Calculations on an ordered monolayer of the phosphonic acid C6H6F9O3P (R-PO(OH)2 → RPO3H* + ½ H2, R = 1H,1H,2H,2H-perfluorohexyl) on unmodified TiN (100) surface (molecules packed at 2.8 per nm², 1 to a cell) with BEEF-vdW on rev-vdW-DF2 geometries (remark: not checked against measurements) yield an average reaction energy per adsorbate (uncoated surface and gas as reference, negative = favourable) of -2.94 eV and a work function Φ of the uncoated substrate of 3.15 eV.
Calculations on an ordered monolayer of the thiol C10H5F17S (R-SH → RS* + ½ H2, R = 1H,1H,2H,2H-perfluorodecyl) on unmodified iridium (111) (molecules packed at 2.62 per nm², 1 to a cell) with optB88-vdW on rev-vdW-DF2 geometries (remark: not checked against measurements; a thicker slab probably binds a little more strongly) yield an average reaction energy per adsorbate (uncoated surface and gas as reference, negative = favourable) of -2.83 eV.
Calculations on an ordered monolayer of the carboxylic acid C11H5F17O2 (R-COOH → RCOO* + H*, R = 1H,1H,2H,2H-perfluorodecyl, H* on a surface anion) on bare MgO(100) (2.84 molecules per nm², 1 per cell) with r2SCAN+rVV10 on rev-vdW-DF2 geometries (remark: not checked against measurements) yield an average reaction energy per adsorbate (uncoated surface and gas as reference, negative = favourable) of -2.33 eV.
Calculations on an ordered monolayer of the phosphonic acid C8H19O3P (R-PO(OH)2 → RPO3H* + H*, R = octyl, H* on a surface anion) on uncoated beta-Ga₂O₃(010) (molecules packed at 1.46 per nm², 1 to a cell) with BEEF-vdW on rev-vdW-DF2 geometries (remark: not checked against measurements; the uncoated surface has a lower, rebuilt form; protons moved, so the layer isn't quite the equation's product) yield an average reaction energy per adsorbate (uncoated surface and gas as reference, negative = favourable) of -4.31 eV.
Calculations on an ordered monolayer of the carboxylic acid C11H5F17O2 (R-COOH → RCOO* + H*, R = 1H,1H,2H,2H-perfluorodecyl, H* on a surface anion) on bare tetragonal SrTiO3(001), SrO-ended (molecules packed at 2.2 per nm², 2 to a cell) with BEEF-vdW on rev-vdW-DF2 geometries (remark: not checked against measurements) yield an average reaction energy per adsorbate (uncoated surface and gas as reference, negative = favourable) of -3.05 eV.
Calculations on an ordered monolayer of the amine C12H27N (R-NH2 → RNH2*, R = dodecyl) on rutile SnO₂, clean (110) surface (molecules packed at 4.66 per nm², 2 to a cell) with optB88-vdW on rev-vdW-DF2 geometries (remark: not checked against measurements; sensitive to the slab's thickness; not every molecule is bonded to the surface) yield an average reaction energy per adsorbate (uncoated surface and gas as reference, negative = favourable) of -2.69 eV.
Calculations on an ordered monolayer of the phosphonic acid C11H26NO3P (R-PO(OH)2 → RPO3H* + ½ H2, R = 11-aminoundecyl) on unmodified nickel (111) (molecules packed at 3.21 per nm², 1 to a cell) with r2SCAN+rVV10 on rev-vdW-DF2 geometries (remark: not checked against measurements) yield an average reaction energy per adsorbate (uncoated surface and gas as reference, negative = favourable) of -2.82 eV and a work function Φ of the uncoated substrate of 5.01 eV.
Calculations on an ordered monolayer of the carboxylic acid C7H5F9O2 (R-COOH → RCOO* + H*, R = 1H,1H,2H,2H-perfluorohexyl, H* on a surface anion) on alpha-phase Al₂O₃ with a clean exposed (0001) plane (molecules packed at 2.56 per nm², 1 to a cell) with BEEF-vdW on rev-vdW-DF2 geometries (remark: not checked against measurements; includes a rearrangement of the surface) yield an average reaction energy per adsorbate (uncoated surface and gas as reference, negative = favourable) of -2.58 eV.
With rev-vdW-DF2, we obtain for an ordered monolayer of the phosphonic acid C11H23O3P (R-PO(OH)2 → RPO3H* + ½ H2, R = undec-10-enyl) on bare Rh(111) (3.22 molecules per nm², 1 per cell) (remark: not checked against measurements) an average reaction energy per adsorbate (uncoated surface and gas as reference, negative = favourable) of -2.28 eV, a ΔE_rxn per unit area (vs uncoated surface + gas, negative if exothermic) of -7.3 eV/nm² and a work function Φ of the uncoated substrate of 5.46 eV.
Calculations on an ordered monolayer of the sulfonic acid C8H18O3S (R-SO3H → RSO3* + ½ H2, R = octyl) on unmodified silver (111) (molecules packed at 3.97 per nm², 2 to a cell) with optB88-vdW on rev-vdW-DF2 geometries (remark: not checked against measurements) yield an average reaction energy per adsorbate (uncoated surface and gas as reference, negative = favourable) of -1.79 eV.
With rev-vdW-DF2, we obtain for an ordered monolayer of the carboxylic acid C3H6O2 (R-COOH → RCOO* + ½ H2, R = ethyl) on bare Pt(111) (4.28 molecules per nm², 2 per cell) (remark: not checked against measurements) an average reaction energy per adsorbate (uncoated surface and gas as reference, negative = favourable) of -0.44 eV, a ΔE_rxn per unit area (vs uncoated surface + gas, negative if exothermic) of -1.9 eV/nm² and a work function Φ of the uncoated substrate of 5.99 eV.
With optB88-vdW on rev-vdW-DF2 geometries, we obtain for an ordered monolayer of the silanetriol C6H8O3Si (O-H* + R-Si(OH)3 → O-Si(OH)2R* + H2O, R = phenyl) on hydroxylated wurtzite ZnO(0001), with 5.6 bridging OH per nm² (molecules packed at 3.7 per nm², 2 to a cell) (remark: not checked against measurements; the polar slab has an unscreened field; the silanes aren't cross-linked; protons moved, so the layer isn't quite the equation's product; includes a rearrangement of the surface) an average reaction energy per adsorbate (uncoated surface and gas as reference, negative = favourable) of -2.04 eV.